DFT results

Q: What does DFT-r2SCAN give for tetragonal Sr2SeH2 (I4/mmm, #139) (+2.25% shear strain between [110] and [001])?
A: The mean distance to the nearest neighbour is 2.611 Å, the shortest distance from Se to its first shell of neighbours is 3.269 Å and the longest distance from Se to its first shell of neighbours is 3.376 Å.

Q: What does DFT-HSE06 give for PtRhSi (F-43m)?
A: The elastic constant C44 is 53.93 GPa, the Poisson's ratio (Hill average) is 0.339, the longitudinal speed of sound in a polycrystal is 5.343 km/s, the transverse speed of sound in a polycrystal is 2.636 km/s and the elastic Debye temperature is 360.3 K.

Task: estimate the DFT-r2SCAN result for hcp Ca (P63/mmc) (remark: doubtful).
Answer: density of states within about 0.2 eV of the Fermi level 1.139 states/eV per atom

Q: What does DFT-PBEsol give for AuGa2AlSb4 (C2/m)?
A: The volume is 23.5 Å³ per atom.

Q: What does DFT-PBEsol give for tetragonal La2CuZnN (P4/mmm, #123)?
A: The elastic Debye temperature is 312.6 K.

Q: What does DFT-r2SCAN give for orthorhombic Hf2ZrAl3 (Cmmm, #65) (on the lattice of Hf2ZrIn3)?
A: The lowest optical phonon at the zone centre (negative if imaginary) is 109.4 cm⁻¹.

Task: estimate the DFT-PBEsol result for tetragonal Au2SbCuIn2 (P-4m2, #115) (remark: without LO-TO splitting).
Answer: top optical phonon 159 cm⁻¹

Task: estimate the DFT-PBEsol result for Mg6SnO8 (Fm-3m).
Answer: volume 10.4 Å³ per atom

Task: estimate the DFT-PBEsol result for Hg3Mg3Se5Te (P3m1).
Answer: elastic constant C44 11.26 GPa, Poisson's ratio (Hill average) 0.372, longitudinal speed of sound in a polycrystal 3.322 km/s, transverse speed of sound in a polycrystal 1.500 km/s and elastic Debye temperature 164.7 K

Task: estimate the DFT-PBEsol result for tetragonal CsNaCdSe2 (I-4m2, #119) (remark: doubtful).
Answer: static permittivity 11.8

Task: estimate the DFT-r2SCAN result for B4P2AsSb (R3m).
Answer: volume 13.7 Å³ per atom

Q: What does DFT-r2SCAN give for SrPd2Al3 (P6/mmm)?
A: The density is 5.601 g/cm³, the mean distance to the nearest neighbour is 2.741 Å, the lattice constant a is 5.577 Å, the lattice constant c is 4.198 Å and the mean distance from the Pd site to its 6 nearest neighbours is 2.645 Å.

Q: What does PET-OMat-S (machine-learned potential) give for orthorhombic Y2Ir2Cd (Immm, #71)?
A: The energy of formation is -0.71 eV per atom.

Task: estimate the revPBE0 result for InGaAl4P6 (P3m1) (-3% biaxial strain in the (0001) plane).
Answer: calculated band gap 2.08 eV

Task: estimate the DFT-r2SCAN result for Cd2HgSeTe2 (C2).
Answer: lowest optical phonon at the zone centre (negative if imaginary) 26.03 cm⁻¹, mean lattice thermal conductivity at 300 K 0.672 W/(m K) and mean lattice thermal conductivity at 300 K with a single isotope of each element 0.674 W/(m K)

Task: estimate the DFT-PBEsol result for infinite-layer SrCuO2 (P4/mmm).
Answer: resistivity at 300 K 9.9 μΩ cm